Simulation summary

Task: estimate the PBEsol result for Zr2AsN (P4/mmm) (remark: doubtful: the cell and its end members may not have kept one structure).
Answer: energy relative to the composition-weighted average of ZrN and ZrAs in their Fm-3m forms 575.8 meV atom⁻¹